Relaxed structures from a DFT study of the reaction O-Sb(NMe2)2* + H2O → O-Sb(NMe2)(OH)* + HNMe2 (co-reactant's ligand exchange; following O-H* + Sb(NMe2)3 → O-Sb(NMe2)2* + HNMe2; the grafted Sb is bonded to one O of the surface) on α-cristobalite SiO2(101) with 4.9 single silanols per nm²

They can include metastable forms and reference structures, such as a clean host or a free molecule. Learned potentials proposed many of the starting structures, and made any amorphous part.

A slab (C2H22NO65SbSi32), relaxed in r2SCAN+rVV10 with the first 40 atoms held:
123
Lattice="12.8567 0 0 -2.0524 12.6918 0 0 0 27.5" pbc="T T F"
H 7.08 2.814 6
H 3.353 5.987 6
H -0.375 9.16 6
H 8.755 12.333 6
H 1.73 0.184 6.474
H 10.859 3.357 6.474
H 7.132 6.53 6.474
H 3.405 9.703 6.474
O 5.86 1.102 7.332
O 2.133 4.275 7.332
O 11.262 7.448 7.332
O 7.535 10.621 7.332
Si 6.589 2.542 7.355
Si 2.862 5.715 7.355
Si -0.866 8.888 7.355
Si 8.264 12.061 7.355
Si 2.254 0.294 7.843
O 9.266 0.518 7.774
Si 11.383 3.467 7.843
O 5.539 3.691 7.774
Si 7.656 6.64 7.843
O 1.812 6.864 7.774
Si 3.929 9.813 7.843
O 10.942 10.037 7.774
O 0 2.816 7.898
O 9.129 5.989 7.898
O 5.402 9.162 7.898
O 1.675 12.335 7.898
Si 5.232 0.017 8.345
O 2.383 1.84 8.29
Si 1.505 3.19 8.345
O 11.512 5.013 8.29
Si 10.634 6.363 8.345
O 7.785 8.186 8.29
Si 6.907 9.536 8.345
O 4.058 11.358 8.29
O 7.806 2.577 8.414
O 4.078 5.75 8.414
O 0.351 8.923 8.414
O 9.48 12.096 8.414
Si 10.773 11.237 8.848
Si 9.109 1.72 8.852
O 10.408 2.678 8.863
Si 5.378 4.892 8.854
O 6.68 5.848 8.863
Si 1.65 8.065 8.855
O 2.954 9.02 8.864
O -0.775 12.186 8.867
O 5.245 0.643 9.836
O 1.532 3.83 9.823
O 10.672 7.008 9.821
O 6.93 10.172 9.828
O 10.504 10.658 10.33
O 8.947 1.148 10.354
O 5.195 4.321 10.355
O 1.465 7.495 10.357
O 0.134 2.121 11.241
O 9.221 5.322 11.209
O 5.491 8.501 11.249
Si 4.597 0.393 11.294
Si 0.886 3.557 11.271
Si 10.002 6.739 11.256
Si 6.281 9.914 11.276
O 1.774 11.662 11.263
O -0.157 4.744 11.615
O 8.972 7.933 11.599
O 5.269 11.118 11.64
O 3.589 1.599 11.658
Si 11.058 10.817 11.84
Si 9.439 1.361 11.884
Si 5.679 4.519 11.889
Si 1.936 7.688 11.895
O -0.332 10.162 11.922
O 10.907 0.75 12.144
O 7.158 3.916 12.121
O 3.414 7.087 12.132
O 9.544 2.925 12.268
O 5.793 6.085 12.276
O 2.036 9.244 12.314
Si 1.165 10.611 12.346
O -1.65 12.371 12.254
O 5.781 0.418 12.404
Si 12.468 1.081 12.378
O 2.049 3.6 12.389
Si 8.702 4.297 12.359
O 11.158 6.748 12.388
Si 4.959 7.462 12.382
O 7.448 9.929 12.398
Si -0.38 5.882 12.747
O 8.38 0.581 12.825
Si 3.362 2.74 12.795
O 4.646 3.728 12.845
O 0.894 6.875 12.832
Si 8.761 9.051 12.751
O 10.044 10.033 12.835
Si 5.062 12.272 12.754
O -0.133 1.749 13.843
O 8.924 5.007 13.813
O 5.175 8.151 13.847
O 1.189 11.296 13.791
H 0.787 1.732 14.151
O 2.989 2.104 14.229
H 9.827 4.955 14.159
O -0.735 5.181 14.175
H 6.075 8.093 14.195
O 8.423 8.32 14.168
O 4.799 11.607 14.224
H 8.736 7.414 14.275
H -0.329 4.327 14.361
H 5.142 10.718 14.364
H 3.571 1.45 14.68
H 5.411 0.389 15.427
H -1.235 12.248 15.489
O 4.474 0.293 15.635
Sb 1.993 11.052 15.583
H -1.134 9.79 16.145
H 2.043 0.638 16.195
C -0.584 12.42 16.359
N 0.302 11.298 16.616
C -0.424 10.078 16.935
H 0.268 9.245 17.086
H -1.227 12.582 17.231
H -0.99 10.21 17.862

A slab (C2H22NO65SbSi32), relaxed in r2SCAN+rVV10 with the first 40 atoms held:
123
Lattice="12.8567 0 0 -2.0524 12.6918 0 0 0 27.5" pbc="T T F"
H 7.08 2.814 6
H 3.353 5.987 6
H -0.375 9.16 6
H 8.755 12.333 6
H 1.73 0.184 6.474
H 10.859 3.357 6.474
H 7.132 6.53 6.474
H 3.405 9.703 6.474
O 5.86 1.102 7.332
O 2.133 4.275 7.332
O 11.262 7.448 7.332
O 7.535 10.621 7.332
Si 6.589 2.542 7.355
Si 2.862 5.715 7.355
Si -0.866 8.888 7.355
Si 8.264 12.061 7.355
Si 2.254 0.294 7.843
O 9.266 0.518 7.774
Si 11.383 3.467 7.843
O 5.539 3.691 7.774
Si 7.656 6.64 7.843
O 1.812 6.864 7.774
Si 3.929 9.813 7.843
O 10.942 10.037 7.774
O 0 2.816 7.898
O 9.129 5.989 7.898
O 5.402 9.162 7.898
O 1.675 12.335 7.898
Si 5.232 0.017 8.345
O 2.383 1.84 8.29
Si 1.505 3.19 8.345
O 11.512 5.013 8.29
Si 10.634 6.363 8.345
O 7.785 8.186 8.29
Si 6.907 9.536 8.345
O 4.058 11.358 8.29
O 7.806 2.577 8.414
O 4.078 5.75 8.414
O 0.351 8.923 8.414
O 9.48 12.096 8.414
Si 10.774 11.238 8.847
Si 9.107 1.72 8.853
O 10.409 2.676 8.864
Si 5.379 4.893 8.852
O 6.681 5.848 8.864
Si 1.65 8.065 8.854
O 2.954 9.019 8.864
O -0.775 12.187 8.868
O 5.249 0.656 9.828
O 1.537 3.811 9.834
O 10.678 7.006 9.821
O 6.923 10.178 9.827
O 10.507 10.663 10.332
O 8.936 1.151 10.356
O 5.194 4.324 10.352
O 1.461 7.486 10.352
O 0.138 2.091 11.248
O 9.257 5.291 11.202
O 5.514 8.479 11.238
O 1.793 11.634 11.206
Si 4.605 0.372 11.281
Si 0.897 3.524 11.284
Si 10.019 6.718 11.257
Si 6.288 9.902 11.28
O -0.141 4.713 11.64
O 8.977 7.898 11.607
O 3.585 1.563 11.67
O 5.263 11.084 11.673
Si 11.059 10.802 11.843
Si 9.427 1.341 11.889
Si 5.692 4.513 11.881
Si 1.944 7.677 11.887
O -0.326 10.156 11.927
O 10.897 0.721 12.125
O 7.171 3.909 12.096
O 3.424 7.076 12.114
O 9.547 2.902 12.292
O 5.8 6.073 12.288
O 2.04 9.232 12.301
Si 1.182 10.606 12.312
O -1.656 12.351 12.291
O 5.785 0.399 12.388
Si 12.451 1.059 12.381
O 2.051 3.545 12.415
Si 8.714 4.281 12.354
O 11.18 6.733 12.384
Si 4.967 7.452 12.372
O 7.467 9.911 12.387
O 8.373 0.562 12.833
Si 3.389 2.714 12.799
O 4.663 3.71 12.831
Si -0.363 5.866 12.756
O 0.912 6.858 12.833
Si 8.768 9.024 12.752
O 10.059 9.999 12.835
Si 5.056 12.251 12.778
O 1.284 11.331 13.725
O -0.185 1.737 13.849
O 8.917 5.01 13.803
O 5.158 8.154 13.834
H 0.723 1.733 14.182
H 9.808 4.947 14.173
O -0.714 5.186 14.195
H 6.059 8.145 14.185
O 8.429 8.297 14.17
O 3.078 2.089 14.259
H 8.699 7.375 14.257
H 4.815 10.647 14.309
O 4.811 11.609 14.256
H -0.333 4.32 14.375
H 3.75 1.563 14.742
H 3.058 9.236 15.21
H 3.127 12.457 15.286
H 0.649 8.362 15.371
Sb 0.766 11.724 15.586
O 4.418 0.167 15.74
C 2.867 9.649 16.211
C 0.568 8.906 16.325
H -0.469 9.237 16.441
N 1.482 10.04 16.402
H 3.527 10.501 16.382
H 3.13 8.876 16.941
H 0.781 8.197 17.132

A slab (C2H22NO65SbSi32), relaxed in r2SCAN+rVV10 with the first 40 atoms held:
123
Lattice="12.8567 0 0 -2.0524 12.6918 0 0 0 27.5" pbc="T T F"
H 7.08 2.814 6
H 3.353 5.987 6
H -0.375 9.16 6
H 8.755 12.333 6
H 1.73 0.184 6.474
H 10.859 3.357 6.474
H 7.132 6.53 6.474
H 3.405 9.703 6.474
O 5.86 1.102 7.332
O 2.133 4.275 7.332
O 11.262 7.448 7.332
O 7.535 10.621 7.332
Si 6.589 2.542 7.355
Si 2.862 5.715 7.355
Si -0.866 8.888 7.355
Si 8.264 12.061 7.355
Si 2.254 0.294 7.843
O 9.266 0.518 7.774
Si 11.383 3.467 7.843
O 5.539 3.691 7.774
Si 7.656 6.64 7.843
O 1.812 6.864 7.774
Si 3.929 9.813 7.843
O 10.942 10.037 7.774
O 0 2.816 7.898
O 9.129 5.989 7.898
O 5.402 9.162 7.898
O 1.675 12.335 7.898
Si 5.232 0.017 8.345
O 2.383 1.84 8.29
Si 1.505 3.19 8.345
O 11.512 5.013 8.29
Si 10.634 6.363 8.345
O 7.785 8.186 8.29
Si 6.907 9.536 8.345
O 4.058 11.358 8.29
O 7.806 2.577 8.414
O 4.078 5.75 8.414
O 0.351 8.923 8.414
O 9.48 12.096 8.414
Si 9.11 1.722 8.848
Si 10.777 11.238 8.849
O 10.409 2.68 8.861
Si 5.377 4.892 8.853
O 6.679 5.848 8.864
Si 1.647 8.066 8.852
O 2.955 9.015 8.866
O -0.773 12.189 8.866
O 5.262 0.606 9.849
O 1.55 3.835 9.82
O 10.68 7.013 9.817
O 6.897 10.153 9.842
O 8.949 1.155 10.346
O 5.189 4.313 10.35
O 1.417 7.5 10.347
O 10.541 10.669 10.341
O 0.165 2.091 11.205
O 9.186 5.344 11.178
Si 9.996 6.744 11.245
Si 4.633 0.356 11.314
Si 0.894 3.535 11.256
O 5.463 8.528 11.327
Si 6.271 9.937 11.316
O 1.782 11.638 11.321
O 3.612 1.575 11.628
O -0.172 4.698 11.598
O 8.99 7.95 11.593
O 5.293 11.157 11.703
Si 9.444 1.394 11.869
Si 5.677 4.513 11.881
Si 1.906 7.654 11.881
Si 11.069 10.828 11.861
O 3.378 7.015 12.048
O -0.325 10.168 12.001
O 10.911 0.766 12.115
O 7.155 3.909 12.11
O 9.578 2.966 12.227
Si 8.697 4.312 12.333
O 5.781 6.08 12.263
O 2.04 9.201 12.331
O -1.643 12.381 12.289
Si 12.465 1.09 12.36
O 2.052 3.577 12.385
O 11.149 6.708 12.381
Si 4.9 7.428 12.372
O 7.457 9.911 12.415
Si 1.188 10.579 12.402
O 5.779 0.386 12.451
Si 3.375 2.717 12.749
Si -0.395 5.832 12.731
O 8.38 0.671 12.822
O 4.639 3.72 12.837
O 0.877 6.825 12.817
Si 8.775 9.049 12.765
O 10.042 10.054 12.842
Si 5.107 12.306 12.849
O -0.157 1.811 13.808
O 8.907 5.033 13.785
O 4.932 8.021 13.893
O 1.273 11.271 13.863
H 0.754 1.786 14.136
O 3.019 2.015 14.18
H 9.799 4.97 14.151
O -0.725 5.112 14.157
H 8.671 7.347 14.208
O 8.519 8.3 14.184
H 3.444 1.167 14.345
H -0.446 4.193 14.252
H 5.783 8.29 14.258
O 5.087 11.745 14.344
H -1.07 8.084 14.655
H 4.49 11.041 14.674
H 3.556 9.128 14.788
H -1.048 9.825 14.866
C -0.708 8.886 15.308
N 0.745 8.841 15.391
O 3.466 9.898 15.376
H 0.944 6.766 15.522
Sb 1.666 10.609 15.688
C 1.225 7.658 16.09
H 2.312 7.672 16.174
H -1.197 8.764 16.285
H 0.797 7.559 17.098

A slab (C2H22NO65SbSi32), relaxed in r2SCAN+rVV10 with the first 40 atoms held:
123
Lattice="12.8567 0 0 -2.0524 12.6918 0 0 0 27.5" pbc="T T F"
H 7.08 2.814 6
H 3.353 5.987 6
H -0.375 9.16 6
H 8.755 12.333 6
H 1.73 0.184 6.474
H 10.859 3.357 6.474
H 7.132 6.53 6.474
H 3.405 9.703 6.474
O 5.86 1.102 7.332
O 2.133 4.275 7.332
O 11.262 7.448 7.332
O 7.535 10.621 7.332
Si 6.589 2.542 7.355
Si 2.862 5.715 7.355
Si -0.866 8.888 7.355
Si 8.264 12.061 7.355
Si 2.254 0.294 7.843
O 9.266 0.518 7.774
Si 11.383 3.467 7.843
O 5.539 3.691 7.774
Si 7.656 6.64 7.843
O 1.812 6.864 7.774
Si 3.929 9.813 7.843
O 10.942 10.037 7.774
O 0 2.816 7.898
O 9.129 5.989 7.898
O 5.402 9.162 7.898
O 1.675 12.335 7.898
Si 5.232 0.017 8.345
O 2.383 1.84 8.29
Si 1.505 3.19 8.345
O 11.512 5.013 8.29
Si 10.634 6.363 8.345
O 7.785 8.186 8.29
Si 6.907 9.536 8.345
O 4.058 11.358 8.29
O 7.806 2.577 8.414
O 4.078 5.75 8.414
O 0.351 8.923 8.414
O 9.48 12.096 8.414
Si 10.773 11.237 8.848
Si 9.109 1.72 8.851
O 10.408 2.678 8.864
Si 5.378 4.892 8.854
O 6.68 5.848 8.863
Si 1.65 8.065 8.855
O 2.954 9.02 8.864
O -0.774 12.186 8.867
O 5.245 0.642 9.836
O 1.533 3.831 9.822
O 10.671 7.008 9.821
O 6.93 10.172 9.828
O 10.506 10.659 10.33
O 8.947 1.146 10.353
O 5.196 4.32 10.355
O 1.465 7.494 10.356
O 0.134 2.124 11.24
O 9.219 5.325 11.212
Si 4.597 0.395 11.295
Si 0.886 3.559 11.27
Si 10.002 6.741 11.257
O 5.489 8.504 11.25
Si 6.281 9.916 11.277
O 1.773 11.665 11.268
O -0.157 4.747 11.613
O 8.974 7.937 11.601
O 5.27 11.122 11.639
O 3.591 1.603 11.658
Si 11.06 10.82 11.84
Si 9.44 1.361 11.882
Si 5.68 4.52 11.889
Si 1.937 7.688 11.894
O -0.331 10.162 11.924
O 10.908 0.749 12.142
O 7.158 3.914 12.122
O 3.415 7.086 12.13
O 9.546 2.926 12.263
O 5.795 6.086 12.273
O 2.038 9.244 12.311
Si 1.166 10.611 12.348
O -1.646 12.375 12.252
O 5.782 0.42 12.405
Si 12.469 1.083 12.377
O 2.048 3.602 12.389
Si 8.702 4.297 12.36
O 11.158 6.749 12.389
Si 4.959 7.461 12.381
O 7.447 9.93 12.4
Si -0.378 5.883 12.747
O 8.381 0.584 12.826
Si 3.362 2.743 12.795
O 4.646 3.732 12.846
O 0.894 6.877 12.833
Si 8.762 9.056 12.752
O 10.044 10.04 12.835
Si 5.064 12.275 12.753
O -0.135 1.751 13.842
O 8.925 5.001 13.817
O 5.175 8.145 13.848
O 1.19 11.29 13.795
H 0.785 1.734 14.15
O 2.99 2.107 14.23
H 9.828 4.948 14.161
O -0.731 5.18 14.175
H 6.074 8.086 14.198
O 8.426 8.329 14.172
O 4.802 11.611 14.223
H 8.749 7.428 14.286
H -0.326 4.325 14.356
H 5.155 10.726 14.368
H 3.571 1.453 14.681
H 5.401 0.389 15.426
H -1.284 12.142 15.471
O 4.464 0.291 15.635
Sb 1.989 11.047 15.588
H 1.984 0.597 16.084
H -1.122 9.736 16.281
C -0.619 12.378 16.314
N 0.296 11.292 16.616
C -0.389 10.078 17.027
H 0.325 9.267 17.195
H -1.247 12.579 17.189
H -0.924 10.249 17.967

A slab (C2H22NO65SbSi32), relaxed in r2SCAN+rVV10 with the first 40 atoms held:
123
Lattice="12.8567 0 0 -2.0524 12.6918 0 0 0 27.5" pbc="T T F"
H 7.08 2.814 6
H 3.353 5.987 6
H -0.375 9.16 6
H 8.755 12.333 6
H 1.73 0.184 6.474
H 10.859 3.357 6.474
H 7.132 6.53 6.474
H 3.405 9.703 6.474
O 5.86 1.102 7.332
O 2.133 4.275 7.332
O 11.262 7.448 7.332
O 7.535 10.621 7.332
Si 6.589 2.542 7.355
Si 2.862 5.715 7.355
Si -0.866 8.888 7.355
Si 8.264 12.061 7.355
Si 2.254 0.294 7.843
O 9.266 0.518 7.774
Si 11.383 3.467 7.843
O 5.539 3.691 7.774
Si 7.656 6.64 7.843
O 1.812 6.864 7.774
Si 3.929 9.813 7.843
O 10.942 10.037 7.774
O 0 2.816 7.898
O 9.129 5.989 7.898
O 5.402 9.162 7.898
O 1.675 12.335 7.898
Si 5.232 0.017 8.345
O 2.383 1.84 8.29
Si 1.505 3.19 8.345
O 11.512 5.013 8.29
Si 10.634 6.363 8.345
O 7.785 8.186 8.29
Si 6.907 9.536 8.345
O 4.058 11.358 8.29
O 7.806 2.577 8.414
O 4.078 5.75 8.414
O 0.351 8.923 8.414
O 9.48 12.096 8.414
Si 9.111 1.722 8.848
Si 10.773 11.238 8.846
O 10.409 2.681 8.861
Si 5.376 4.891 8.859
O 6.68 5.846 8.864
Si 1.647 8.065 8.851
O 2.955 9.015 8.867
O -0.773 12.185 8.867
O 5.266 0.64 9.839
O 1.545 3.838 9.817
O 10.681 7.01 9.819
O 6.919 10.136 9.843
O 8.962 1.15 10.347
O 10.503 10.665 10.33
O 5.184 4.329 10.365
O 1.42 7.501 10.35
O 0.181 2.084 11.212
O 9.212 5.321 11.183
Si 10.007 6.729 11.25
O 1.828 11.592 11.194
Si 4.642 0.334 11.299
Si 0.913 3.529 11.261
O 5.517 8.483 11.347
Si 6.301 9.905 11.314
O -0.148 4.693 11.624
O 8.99 7.924 11.607
O 3.596 1.503 11.692
O 5.305 11.12 11.663
Si 11.064 10.811 11.836
Si 9.458 1.375 11.873
Si 5.668 4.493 11.905
Si 1.91 7.648 11.884
O -0.321 10.153 11.898
O 10.929 0.763 12.13
O 7.159 3.909 12.107
O 3.386 7.029 12.056
O 9.569 2.944 12.248
Si 8.702 4.299 12.339
O 5.749 6.049 12.342
Si 1.186 10.584 12.284
O -1.636 12.358 12.276
O 5.79 0.331 12.436
Si 12.489 1.076 12.366
O 2.086 3.563 12.367
O 11.164 6.705 12.382
Si 4.906 7.425 12.413
O 2.016 9.193 12.356
O 7.488 9.917 12.412
Si -0.384 5.831 12.749
O 8.399 0.621 12.812
Si 3.371 2.67 12.796
O 0.887 6.83 12.838
Si 8.791 9.034 12.771
O 10.077 10.017 12.842
Si 5.123 12.258 12.812
O 4.663 3.646 12.85
O 1.254 11.359 13.696
O -0.105 1.776 13.819
O 8.912 5.022 13.79
O 4.92 8.07 13.913
H 0.827 1.816 14.09
H 9.812 4.976 14.142
O 2.936 2.065 14.235
O -0.73 5.121 14.176
H 8.672 7.349 14.229
O 8.51 8.3 14.192
H -0.418 4.216 14.292
H 5.772 8.368 14.252
O 5.117 11.65 14.295
H 3.315 1.263 14.664
H 4.377 11.122 14.653
H 3.299 9.389 15.194
O 3.166 10.285 15.537
H 5.745 0.214 15.612
Sb 1.273 10.849 15.577
N 3.692 0.091 16.11
C 5.055 0.553 16.382
H 5.056 1.648 16.379
H 1.74 0.225 16.918
H 2.701 1.7 17.015
C 2.746 0.61 17.102
H 5.425 0.215 17.358
H 3.032 0.363 18.132
